First-principles data

Calculations on Zn incorporated on the Bi sublattice in Ba₂BiSbO₆ in C2/m (1 in 4) with r2SCAN yield a lattice parameter along the a axis of 10.35 Å, a unit-cell parameter b of 5.985 Å, a lattice constant c of 5.999 Å, a mean distance between the dopant and its 6 nearest neighbours of 2.200 Å and a ΔV_atom/V_atom of -3.655 %.
With MACE-MPA-0+D3(BJ) (machine-learned potential), we obtain for a neutral Te-on-In antisite (site 3 of 3) in InTe in C2/m (36-atom cell, In-rich) a defect formation enthalpy ΔHf of 1.65 eV.
With HSE06, we obtain for Sn incorporated on the As sublattice (site 6 of 6) in InGa₃Al₂As₆ in P1 (1 in 12) a calculated widest gap in the density of states around EF of 0.300 eV and a calculated gap between the highest occupied and lowest unoccupied levels of 0.000 eV.
Calculations on CsAlC₂O₆ in P-1 with r2SCAN yield a mean atomic volume of 13.1 Å^3/atom.
With LDA, we obtain for HfZr₂AlN in Cmcm a mean atomic volume of 16.5 Å^3/atom.
With HISS, we obtain for Sn substituting for I (site 2 of 2) in a sheet of LiInI4O12 (1 in 8) a calculated gap between the highest occupied and lowest unoccupied levels of 3.661 eV, a total magnetic moment per cell of 1 μB and a largest atomic spin magnetic moment of 0.869 μB.
With PBEsol, we obtain for the (110) surface of La₂Ti₂O₇ (lanthanum dititanate) in C2/m (5.8 Å film) a VBM depth below vacuum of 6.12 eV.
With r2SCAN, we obtain for the (100) surface of Cs₂PdHgCl₆ in I4/mmm (14.8 Å film) a γ_surf of 0.20 J/m².